DFT results

According to r2SCAN+rVV10, Au1 Ga2 Mg4 Pt3 in C2 (remark: doubtful: it includes the strain energy of another functional's geometry) has an energy of mixing from Mg2Pt2Ga and Mg2Au2Ga in the Immm structure of -5.493 meV/atom.